Computed values

LiAg2Al (space group P4/mmm), P4/mmm order with 67% unlike pairs by PBE (remark: doubtful) → N(E) within ~0.4 eV of EF 0.245 states/eV per atom, ΔE vs. Fm3̄m order 15.58 meV atom⁻¹
Fe2CoNi (space group R-3m) by PW91 → N(E) within ~0.2 eV of EF 1.264 states/eV per atom, mean Fermi velocity ⟨vF⟩ 2.426 10⁵ m/s, electron spin polarization in an energy window around EF -41.13 %, maximum site-projected spin moment 2.381 μ_B
Bi4PO4I (space group C2/m) by HSE06@PBE → calculated band gap Eg 0.84 eV
monoclinic Pb₂Zn₂SSe₃ (space group Pm, No. 6) by PBE → calculated direct gap Eg,dir 0.600 eV